Computed values

atomic Rh incorporated interstitially in silicon-rich a-SiN:H ([H] = 13 at.%), charge state +1, averaged over the lowest-energy site in each cell / DFT-r2SCAN (remark: the glass is a bond-switching model) / net spin moment 0.0 μB
TiN(111), with a full layer of O in the places of the next N, and H on one O in three, reaction O-H* + ZnEt2 → O-ZnEt* + C2H6 (first ligand exchange), cell cross-section 0.93 nm² parallel to the surface / RPBE//r2SCAN+rVV10 (remark: r2SCAN+rVV10 missed its lab check on barriers) / activation barrier (from the adsorbed state) 0.32 eV / transition-state energy (relative to the separated reactants) 0.67 eV / reverse barrier (from the adsorbed products) 1.61 eV / overall barrier (largest rise from any state to a later one, desorption included) 0.67 eV
amorphous Ga-Zn oxide (Ga:Zn = 5:1), O atom (bonded to 3 Ga; 3.71 Å from the defect) at interstitial H (charge +1; as a hydroxyl; nearest metals Ga at 2.3 Å, Ga at 2.4 Å, Ga at 2.6 Å, Zn at 2.6 Å and Ga at 3.1 Å) / DFT-r2SCAN (remark: such values missed their lab check; a learned potential made the glass) / quadrupole coupling C_Q of ¹⁷O 5.37 MHz / field-gradient asymmetry η 0.69
gaseous Ru(CO)4(NH3), name: amminetetracarbonylruthenium / binary-encounter-Bethe (BEB) theory on G0W0 levels//ωB97X-D3(BJ) (remark: not checked against measurements) / peak total electron-impact ionization cross section 22.0 Å² / electron energy at the peak of the ionization cross section 85 eV
pristine cobalt (0001) substrate, surface Co atom (bonded to 9 Co, and to 2 C and Ru of the adsorbate; 0.3 Å above the adsorbate-free surface's top heavy atom) beside intact adsorbed RuCp2, θ = 1.19 nm⁻² / r2SCAN on r2SCAN+rVV10 geometries (remark: partly dissociated, with a bond stretched by over 18%; at best metastable, as a reacted form is lower) / Bader charge of Co (ground state) 0.17 e / Bader charge of Co (with the core hole, counting its charge) 0.04 e / local spin moment of Co (ground state) 1.84 μB / local spin moment of Co (with the core hole) 0.43 μB
rutile SnO₂ in P4₂/mnm, Ta at the Sn position complexed with Al at the Sn position (Ta_Sn–Al_Sn), charge +1, spin 1/2, about Cs symmetry, nucleus: O with 1 Al at 2.03 Å and 2 Sn at 2.21 to 2.25 Å, with the most spin / PBEsol on HSE06 geometries / isotropic ¹⁷O hyperfine coupling a -18.3 MHz / axial ¹⁷O hyperfine coupling b (A∥ = a + 2b) -66.1 MHz / quadrupole coupling eQVzz/h of ¹⁷O -3.23 MHz / net spin on the atom (in its Voronoi cell) 0.460 electrons
reactant complex of the gas-phase protolysis Co(acac)2 + CH3OH → Co(CH3O)(acac) + Hacac, quartet; Hacac: acetylacetone (enol), acac: acetylacetonate / r2SCAN-D4//ωB97X-D3(BJ) (remark: not checked against measurements) / enthalpy at 298 K relative to the separated reactants -30.7 kJ/mol
inward hopping of P at the Rh (111) facet, θ = 1.8 P atoms nm⁻², penetration from the preferred surface site to the preferred site 2.15–4.3 Å deep / RPBE + harmonic transition-state theory on rescaled rev-vdW-DF2 geometries and vibrations (remark: not checked against measurements; the saddle leads to a state with a displaced host atom) / log10 of the rate constant in s⁻¹ (200 °C) -22.7 / log10 of the rate constant in s⁻¹ (300 °C) -16.5 / log10 of the rate constant in s⁻¹ (400 °C) -12.2
F-terminated bixbyite In₂O₃(111) (3.4 F nm⁻²), ligand transfer F* + SiHCl(CH3)2 → H* + SiFCl(CH3)2, which hands H to a top In atom (originally bonded to 3 O and 3 F), simulation cell with a 1.78 nm² cross-section parallel to the surface / r2SCAN+rVV10 (remark: this method missed its lab check on barriers; the reagent may bind far more strongly at the surface's O) / activation barrier (from the adsorbed state) 0.93 eV / overall barrier (largest rise from any state to a later one, desorption included) 0.93 eV
O vacancy near the HfO₂/SiO₂/Si₀.₇₅Ge₀.₂₅(001) interface (Si₀.₇₅Ge₀.₂₅ strained to Si), a-SiO₂, 2.8 Å from interface 1 = upper Si₀.₇₅Ge₀.₂₅(001) surface in contact with SiO₂, 2×Si coordination / DFT-HSE06 (remark: one site in one model) / net spin moment (charge state 0) 0.00 μB / shortest distance across the vacancy, Si-Si (charge state 0) 2.69 Å
bare CoSi2(111), ending in a Si-Co-Si trilayer, ordered monolayer of the thiol C12H26S (R-SH → RS* + ½ H2, R = dodecyl), Γ = 4.1 molecules nm⁻², 2/cell / r2SCAN+rVV10 on rev-vdW-DF2 geometries (remark: not checked against measurements) / reaction energy per molecule (from the uncoated surface and the gas, negative if favourable) -2.47 eV / work function of the uncoated surface 5.34 eV
the reaction Ru(cymene)(chd)(g) + 23/2 O3(g) → Ru(s) + 16 CO2(g) + 17/2 H2(g) + 5/2 H2O(g), chd: 1,3-cyclohexadiene, cymene: p-cymene / rev-vdW-DF2 (remark: this method missed its lab check, putting depositions too far uphill) / electronic reaction energy -82.91 eV / reaction free energy with each gas at 1 bar (200 °C) -93.00 eV / reaction free energy with each gas at 1 bar (300 °C) -94.88 eV / reaction free energy with each gas at 1 bar (400 °C) -96.76 eV
amorphous In-Ga oxide (In:Ga = 3:1), O atom (bonded to 3 In and 1 Ga at 1.87 to 2.38 Å), defect-free, quenched sample 5 / r2SCAN with semicore states (remark: such values missed their lab check; a learned potential made the glass) / quadrupole coupling C_Q of ¹⁷O 2.56 MHz
amorphous In-Ga oxide (In:Ga = 2:1), O atom (bonded to 2 In and 1 Ga at 1.81 to 2.18 Å), defect-free, quenched sample 3 / r2SCAN with semicore states (remark: such values missed their lab check; a learned potential made the glass) / quadrupole coupling C_Q of ¹⁷O 5.29 MHz
wurtzite ZnO in P63mc, C on O's site, net spin 3 μB at charge +1 and 2 μB at charge 0 / DFT-HSE06 (remark: one charge is never the lowest (negative U); such values missed their lab check) / relaxation energy (charge +1, from the geometry of charge 0) 0.75 eV / Huang Rhys factor (charge +1, from the geometry of charge 0) 29 / effective phonon energy (charge +1, along the +1/0 configuration coordinate) 21 meV / relaxation energy (charge 0, from the geometry of charge +1) 0.83 eV / Huang Rhys factor (charge 0, from the geometry of charge +1) 30 / effective phonon energy (charge 0, along the +1/0 configuration coordinate) 23 meV
O-doped 4H-SiC (P6₃mc, 1.56% of Si sites substituted, 7.6×10²⁰ cm⁻³), periodic array of neutral dopants, hexagonal site beside 4 C, at the undoped r2SCAN lattice, site symmetry m, no SOC / LAK on r2SCAN geometries (remark: not checked against measurements; another form is close in energy, and other methods may prefer it; one dopant per cell can't show mixed charge states) / number of free carriers per dopant in the host's bands 0.00
[Ir(C₂H₇NO)(H₂O)₄]3+ in water, octahedral, singlet, ligand bound by 1 alcohol OH and 1 amine N, protonated at coordinated alcohol O; ligand, in any protonation state: ethanolamine / ωB97M-V/SMD//B3LYP-D4 with 12 explicit outer waters / total intrinsic atomic orbital charge on the outer waters 0.82 e
amorphous Ti60Si15O25, melt-quenched / DFT-PBEsol (remark: a learned potential made the glass) / density of states at the Fermi level 0.71 states/(eV atom)
hydroxylated monoclinic HfO2(-111), with 2.3 terminal OH and 2.3 bridging OH per nm², W atom (bonded to 6 Cl, and to O of the surface) of intact adsorbed WCl6, coverage 0.76 per nm² / HSE06 ΔSCF on r2SCAN+rVV10 geometries (remark: not checked against measurements; at best metastable, as a reacted form is lower; a bond of the surface opens; less sure, as electrons probably drifted into a level that the hole pulls down; less sure for a transition metal in a compound) / core-level W 4f7/2 binding-energy shift (relative to W bonded to 6 Cl in gaseous WCl6) -2.10 eV
tetragonal SrTiO₃, Tc at the Ti position (Tc_Ti), total magnetic moment 2 μB for q = +1 and 3 μB for q = 0 / HISS (remark: depends on the cell's size; may include a distortion of the host itself; from an extrapolated curve; such barriers missed their lab check, and real ones can be far lower) / classical capture barrier from the configuration-coordinate curves (hole capture at charge 0) 0.15 eV
Na substituting for Zr in amorphous ZrB₂, site-averaged / RPBE on r2SCAN geometries (remark: not checked against measurements; a learned potential made the glass; sites were chosen for an easy hop of the host's atom) / binding energy to a neighbouring Zr vacancy (positive if they attract) 0.19 eV / barrier to hop into a neighbouring Zr vacancy 0.42 eV / activation energy of the vacancy hop relative to Zr's own (barrier difference less binding) -1.25 eV
wurtzite AlN, Li at the Al position (Li_Al), charge +1, spin 3/2, about C3v symmetry, nucleus: N with 4 Al at 1.87 to 1.94 Å, 3.13 Å from the atom with the most spin / r2SCAN on HSE06 geometries / quadrupole coupling eQVzz/h of ¹⁴N 0.23 MHz / net spin on the atom (in its Voronoi cell) 0.028 electrons
Al_Zr near the a-ZrO₂/a-Al₂O₃ interface, at a depth of 4.7 Å in amorphous ZrO₂ from interface 1, 6-fold coordinated by O / DFT-HSE06 (remark: one site in one model; this method missed its lab check) / isotropic O-17 hyperfine coupling of the atom with the most spin (charge state 0) -52.0 MHz
restructured C54 TiSi₂(001) with 0.6 F nm⁻² adsorbed on the initially bare surface, reaction 1/2 F2(g) → F(surface), simulation cell with a 1.57 nm² cross-section parallel to the surface / r2SCAN+rVV10 (remark: not checked against measurements; a rebuilt layer, which a real surface needn't reach) / mean reaction energy (from zero up to this coverage) -4.77 eV
hydroxyl-terminated hexagonal La₂O₃(0001) with a surface OH density of 10.0 nm⁻², N atom (in C7H11NZr; bonded to 2 C and Zr; accepting an H bond from O) of the adsorbed product of the step O-H* + O-Zr(C5H5)(NMe2)2* → (O)2Zr(C5H5)(NMe2)* + HNMe2 (earlier: ZrCp(NMe2)3 binds at O-H and loses NMe2 as HNMe2), θ = 0.83 nm⁻² / r2SCAN ΔSCF on r2SCAN+rVV10 geometries (remark: not checked against measurements; one of several forms of this termination; the surface is metastable, as it has a lower form; the product may have lower forms; a little less sure, as it converged slowly) / core-level N 1s binding-energy shift (relative to N bonded to 2 C and Zr in gaseous ZrCp(NMe2)3, a mean over 3 such atoms) -1.83 eV / final-state (screening) part of the N 1s shift (relative to N bonded to 2 C and Zr in gaseous ZrCp(NMe2)3, a mean over 3 such atoms) -0.78 eV
C interstitial defect in the vicinity of the nitrided SiO₂/4H-SiC{0001} polar-face interface, 0.6 Å into the amorphous SiO2 from interface 2, the C face, (000-1), of 4H-SiC against nitrided SiO2, bonded to 1 C + 3 Si at charge +2, bonded to 1 C + 2 Si at charge -4 / DFT-HSE06 (remark: one site in one model; one charge is only metastable; includes a wider rearrangement of the stack; the defect moves or rebonds away from this site; this method missed its lab check; includes rebonding) / vertical level above valence band of 4H-SiC (charge -1 to 0) 1.76 eV / relaxation energy after the vertical transition (charge -1 to 0) 1.43 eV / mass-weighted displacement ΔQ between the charge states (0/-1) 16.0 amu^½ Å
Hf in P63/mmc, dissolved Li / PBEsol on r2SCAN geometries (remark: the same calculation in r2SCAN missed its lab check on differences between solutes) / equilibrium activation energy of diffusion by vacancies, from its most stable site 3.17 eV
In-Zn-O in the amorphous phase (In:Zn at. ratio 5:1), O atom (of a hydroxyl; neighbours Zn at 2.02 Å (which has 4 O), In at 2.18 Å (6 O), In at 2.37 Å (6 O); H at 0.992 Å; 0.99 Å from the defect) at interstitial H (charge +1; as a hydroxyl; nearest metals Zn at 2.4 Å, In at 2.6 Å, In at 2.7 Å, In at 3.0 Å and In at 3.1 Å), 1 eV smearing, energy calibration from the experimental ZnO peak position / LAK with a full core hole on r2SCAN geometries (remark: such values missed their lab check; a learned potential made the glass) / onset of the O K-edge absorption (where the cross-section reaches 0.25 Mb) 533.35 eV / centroid of the O K-edge absorption (over 528 to 548 eV) 539.33 eV / peak energy of the O K-edge absorption (1st of 2 peaks) 536.1 eV / peak energy of the O K-edge absorption (2nd of 2 peaks) 537.9 eV
the reaction Ir(CH2CHCHCH2)(Cp)* → Ir(cyclo[CCHCHCHCH])(CH2CHCHCH2)* + H* on Ir(211) precovered with 7.7 CO per nm², 1.82 nm² cell / harmonic transition-state theory on RPBE//rev-vdW-DF2 (remark: may be too fast, as any rise to the separated fragments isn't counted) / log10 of the reaction probability per collision from the gas (300 °C, if the layer doesn't block it) -21.9
In-Zn-O in the amorphous phase (In:Zn at. ratio 1:1), Zn atom (bonded to 3 O; to 4 O without the defect; 3.42 Å from the defect) at an O vacancy with one H 3.6 Å away (charge -1; as H on metal; the missing O was bonded to 1 In and 3 Zn; the metals nearest to the vacant site are In at 2.0 Å, Zn at 2.1 Å, In at 2.4 Å, In at 2.6 Å and Zn at 3.1 Å) / HSE06 on r2SCAN geometries (remark: such values missed their lab check; a learned potential made the glass; it may ionize in a larger cell; metals trap two of the electrons, and in HSE06 such forms are almost never as stable as charge +1) / quadrupole coupling C_Q of ⁶⁷Zn 51.6 MHz
HF-assisted B–F bond hydrolysis in aqueous [BF₃-F]⁻, 3 extra explicit H2O, [etchant] = 1 M, direct route, no adduct / B3LYP-D4/C-PCM (remark: this method missed its lab check) / Gibbs energy rise at 25 °C (between the two points that set ωB97M-V's barrier) 141.8 kJ/mol
reaction of [Hf(C₂H₄NO₂)(OH)₅]²⁻ with C₂H₅NO₂ in water to give [Hf(C₂H₄NO₂)₂(OH)₄]²⁻ and H₂O, ligand, in any protonation state: glycinate / ωB97M-V/SMD//B3LYP-D4 with no outer waters (remark: not checked against measurements, and ωB97M-V/SMD's mean absolute error on binding constants is 9.3 log units) / log10 of the equilibrium constant at 25 °C 3.2 / standard Gibbs energy of reaction at 25 °C -18.0 kJ/mol